crystal  system  functional  remark  result
amorphous InGaZnO4  Zn atom (bonded to 4 O; 2.53 Å from the defect) at interstitial H (charge +1; as a hydroxyl; nearest metals Ga at 2.3 Å, In at 2.5 Å, Zn at 2.5 Å, In at 2.8 Å and In at 3.4 Å)  HSE06 on r2SCAN geometries  such values missed their lab check; a learned potential made the glass; includes a lasting rearrangement of the glass  ⁶⁷Zn quadrupole coupling constant (C_Q) -13.8 MHz
amorphous Ga-Zn mixed oxide with a molar Ga-to-Zn ratio of 1:2  Zn atom (bonded to 3 O and 1 H; to 4 O without the defect; 1.67 Å from the defect) at interstitial H (charge -1; as H on metal; nearest metals Zn at 1.6 Å, Zn at 1.7 Å, Ga at 2.7 Å, Zn at 3.0 Å and Ga at 3.5 Å)  r²SCAN  such values missed their lab check; a learned potential made the glass; usually not the lowest form at this charge; includes a lasting rearrangement of the glass  ⁶⁷Zn quadrupole coupling constant (C_Q) 16.9 MHz; ηQ 0.31
amorphous In-Zn mixed oxide with a molar In-to-Zn ratio of 1:5  Zn atom (bonded to 4 O at 1.93 to 2.03 Å), defect-free, quenched sample 3  r²SCAN  such values missed their lab check; a learned potential made the glass  ⁶⁷Zn quadrupole coupling constant (C_Q) 14.7 MHz; ηQ 0.51
amorphous Ga-Zn mixed oxide with a molar Ga-to-Zn ratio of 1:5  Zn atom (bonded to 3 O and 1 H; to 4 O without the defect; 1.71 Å from the defect) at an O vacancy holding two H (charge 0; as two H on metals; the missing O was bonded to 4 Zn; nearest metals Zn at 2.0 Å, Zn at 2.1 Å, Zn at 2.4 Å, Zn at 2.8 Å and Zn at 2.9 Å)  r²SCAN  such values missed their lab check; a learned potential made the glass; includes a lasting rearrangement of the glass  ⁶⁷Zn quadrupole coupling constant (C_Q) 28.7 MHz; ηQ 0.10